Simulation summary

With r2SCAN+DMFT at 600 K with a fixed double counting, paramagnetic, with an assumed rate for phonons, we obtain for DyYFe4 (F-43m) a DMFT resistivity at 600 K of 119 μΩ cm.
Calculations on CdSnTeO6 (P312, trigonal) with HSEsol yield a formation energy of -1.3 eV per atom.
With r2SCAN+rVV10, we obtain for the (112) surface of Mg2Zr5O12 (P-1) a valence band maximum below the vacuum level of 7.0 eV.
Calculations on Sb2As3Se9 (P2_1/c, monoclinic) with r2SCAN+rVV10 yield a ρ of 4.95 g/cm³, a formation energy ΔEcp relative to the most competing phases of 118 meV atom⁻¹ and a cohesive energy Ec of 2.85 eV per atom.
Calculations on YRhAl (Pnma) with DFT (r2SCAN) yield a formation energy of -1.0 eV per atom.
With DFT (r2SCAN), we obtain for the (11-3) surface of Pt8Si2B (C2/m, monoclinic) a surface formation energy of 1.7 J m-2.
Calculations on In7GaO12 (C2/c) with Boltzmann equation in r2SCAN yield an off-diagonal fraction κOD/κL at 300 K (BTE, r2SCAN) of 8.72 %, a r2SCAN Boltzmann-transport lattice thermal conductivity anisotropy (highest/lowest direction) at 300 K of 1.11, a 300 K lattice thermal conductivity (LTC) in the lowest-κ direction from r2SCAN Boltzmann transport calculations of 8.71 W/m·K, a mean relative spectral width of the phonon modes at 300 K from Boltzmann transport theory at the r²SCAN level of 1.97 % and a r2SCAN direction-averaged lattice thermal conductivity κL at 300 K of 9.12 W/m·K.
With DFT (r2SCAN), we obtain for CoNb3S6 (P6_322, hexagonal) an atomic volume of 17 Å3/atom.
With DFT (r2SCAN), we obtain for K2PbIn2O6 (C2/m, monoclinic) an atomic volume of 16 Å3/atom.
With DFT (r2SCAN), we obtain for Tb4Ni3Rh (Pmm2, orthorhombic) an atomic volume of 20 Å3/atom.
Calculations on In6WO12 (R-3, rhombohedral) with DFT (r2SCAN) yield a shear modulus of 70 GPa and a modulus of elasticity of 184 GPa.
Calculations on Cd3BeS4 (I-42m) with r2SCAN+rVV10 with the gap of HSE06, with independent particles yield a 633 nm k value of the film of 0.00 and an index of refraction of the film at 633 nm of 2.40.
With Boltzmann equation in r2SCAN, we obtain for Mg4Nb2O9 (P-3c1, trigonal) an off-diagonal fraction κOD/κL at 300 K (BTE, r2SCAN) of 8.29 %, a r2SCAN Boltzmann-transport lattice thermal conductivity anisotropy (highest/lowest direction) at 300 K of 1.05, a 300 K lattice thermal conductivity (LTC) in the lowest-κ direction from r2SCAN Boltzmann transport calculations of 7.41 W/m·K, a mean relative spectral width of the phonon modes at 300 K from Boltzmann transport theory at the r²SCAN level of 1.77 % and a r2SCAN direction-averaged lattice thermal conductivity κL at 300 K of 7.53 W/m·K.
With r2SCAN+rVV10, we obtain for Ag2HgSnS4 (Pmn21) a K0 of 59 GPa.
With DFT (r2SCAN), we obtain for Hf2SiAs3 (P-4m2) a calculated band gap of 0.0 eV.
Calculations on Fe5Al3 (Im-3m, cubic) with time-dependent r2SCAN yield a main peak position of the TDDFT energy-loss function of 20.1 eV.
As measured, BiMg2VO6 (Cmcm) has a density of 5.093 g/cm³ (single crystal, calculated from X-ray cell, single-crystal X-ray diffraction). Calculations on BiMg2VO6 (Cmcm) with DFT (r2SCAN) yield a ρ of 5.07 g/cm³, a formation energy ΔEcp relative to the most competing phases of 6 meV atom⁻¹ and a cohesive energy Ec of 5.22 eV per atom.
Calculations on Cd3Ti2O7 (Cmc2_1, orthorhombic) with DFT (r2SCAN) yield a lattice contribution to the thermal conductivity along a at 300 K (Boltzmann transport, r2SCAN functional) of 2.49 W/m·K, a BTE-calculated b-direction phonon thermal conductivity κph at 300 K in r2SCAN of 2.63 W/m·K, a c-axis lattice thermal conductivity at 300 K from the Boltzmann transport equation with r2SCAN of 2.57 W/m·K, a MFP below which phonons contribute 50% of κ_lat at 300 K (r²SCAN, BTE) of 28.8 nm, an isotropic average of the lattice thermal conductivity tensor at 300 K without isotopic disorder (phonon Boltzmann equation, r2SCAN meta-GGA) of 2.57 W/m·K and a four-phonon scattering fraction for heat-carrying modes at 300 K from the Boltzmann transport equation with r2SCAN of 11.7 %.
With DFT (r2SCAN), we obtain for the (201) surface of Er3TlS (Pnma, orthorhombic) a surface formation energy of 1.0 J m-2.
Calculations on ZnIn2SnP4 (I-4, tetragonal) (temperature: 300) with Boltzmann equation in r2SCAN+rVV10 yield a direction-averaged lattice contribution to the thermal conductivity at 300 K from Boltzmann transport theory at the r2SCAN level of 40.75 W/m·K, a 300 K lattice thermal conductivity (LTC) in the lowest-κ direction from r2SCAN Boltzmann transport calculations of 39.20 W/m·K, a r2SCAN Boltzmann-transport lattice thermal conductivity anisotropy (highest/lowest direction) at 300 K of 1.06, a mean relative spectral width of the phonon modes at 300 K from Boltzmann transport theory at the r²SCAN level of 0.33 % and an off-diagonal fraction κOD/κL at 300 K (BTE, r2SCAN) of 0.13 %.
With DFT (r2SCAN), we obtain for the (110) surface of AgBS2 (I-42d, tetragonal) a valence band maximum below the vacuum level of 5.9 eV.
With Boltzmann equation in r2SCAN, we obtain for CaSmMgNbO6 (Pc, monoclinic) an off-diagonal share of κ_lat at 300 K with the r2SCAN meta-GGA of 14.43 %, a r2SCAN Boltzmann-transport lattice thermal conductivity anisotropy (highest/lowest direction) at 300 K of 1.19, a 300 K lattice thermal conductivity (LTC) in the lowest-κ direction from r2SCAN Boltzmann transport calculations of 3.07 W/m·K, a mean phonon Γ/ω (r2SCAN, 300 K) of 2.4 % and a direction-averaged lattice contribution to the thermal conductivity at 300 K from Boltzmann transport theory at the r2SCAN level of 3.38 W/m·K.
With DFT (r2SCAN), we obtain for YAl2Ge2 (P-3m1, trigonal) a shear modulus of 40 GPa and a modulus of elasticity of 103 GPa.
With r2SCAN+rVV10 with the gap of G0W0@r2SCAN, with independent particles, we obtain for zinc-blende InSb (F-43m) (gap: G0W0, wavelength: 365, period: 100, width: 30, height: 150) an index of refraction of the film at 365 nm of 3.95 and a 365 nm k value of the film of 1.86.
With DFT (r2SCAN), we obtain for MgNi3C (Pm-3m) (remark: the magnetic order is undecided) a net magnetic moment μ of 0.1 μB/atom.
Calculations on Ta2V3Mn (R-3m, rhombohedral) with r2SCAN+rVV10 yield a shear modulus of 102 GPa and a modulus of elasticity of 267 GPa.
With DFT (r2SCAN), we obtain for PrCoGe3 (I4mm, tetragonal) a shear modulus of 58 GPa and a modulus of elasticity of 146 GPa.
Calculations on La2SmSi2 (P4/mbm, tetragonal) with r2SCAN+rVV10 yield a shear modulus of 42 GPa and a modulus of elasticity of 105 GPa.
Calculations on Zn3Zr2O7 (Cmc2_1, orthorhombic) with an optimally tuned hybrid (PBE-based, with a spin-orbit correction) yield a calculated smallest vertical gap minus fundamental gap at the optimally tuned hybrid level of 0.00 eV.
Calculations on IrVO5 (C2/c, monoclinic) with DFT (r2SCAN) yield a ρ of 5.85 g/cm³, a formation energy ΔEcp relative to the most competing phases of 59 meV atom⁻¹ and a cohesive energy Ec of 5.27 eV per atom.
With r2SCAN+U, we obtain for Mg4VO5 (C2/m) (temperature: 300) (remark: without scattering by spins) an average lattice thermal conductivity of the isotopically pure crystal at 300 K (BTE, r2SCAN+U) of 30.28 W/m·K, a κph,a (300 K, r2SCAN+U BTE) of 27.55 W/m·K and a c-axis lattice thermal conductivity at 300 K from the Boltzmann transport equation with r2SCAN+U of 25.71 W/m·K.
With DFT (r2SCAN), we obtain for LiSrTa2O6F (Imma, orthorhombic) a formation energy of -3.2 eV per atom.